Simulation summary

DFT-LDA predicts that Na2ScPS4 (space group P2/m, #10) has a cell volume per atom of 18.4 Å³/atom.

DFT (PBEsol) gives the Ti-Ir-Al compound TiIrAl (space group P-62m, #189) a cell volume per atom of 14.9 Å³/atom.